r²SCAN+U gives the (321) face of Ba5Y8Mn4O21 (I4/m, No. 87) a specific surface energy of 1.19 J m-2.

r²SCAN's bands fitted to HSE06's (with spin-orbit coupling) gives Ag2MgGeO4 (I-4, No. 82) a HSE06 band gap of the underlying bands, including spin–orbit coupling of 1.92 eV.